Simulation summary

Formula  System  Method  Remark  Base-10 logarithm of the uptake rate on Ru(0001) relative to SiOCH at 150 °C  Base-10 logarithm of the uptake rate on Ru(0001) relative to SiOCH at 250 °C  Base-10 logarithm of the uptake rate on Ru(0001) relative to SiOCH at 350 °C
bare Ru(0001) vs. methylated a-SiO<sub>2</sub> as a SiOCH model (2.8 nm⁻² Si-CH<sub>3</sub>, 1.4 nm⁻² OH)  initial uptake of RuO4 after the inhibitor acetic acid (100 Pa; a layer with a one-molecule gap in each cell wherever it stays, which leaves SiOCH with none), precursor at 10 Pa  transition-state theory on optB88-vdW//r2SCAN+rVV10 (no better than guessing on published processes)  r2SCAN+rVV10 missed its lab check on sticking probabilities; first steps on ideal surfaces, not a film's selectivity; one patch of a glass that a learned potential made; the slab may have a lower form; this approach missed its lab check on selectivity; uptake on Ru(0001) is rough; uptake on SiOCH may be too low  12.0  10.5  9.5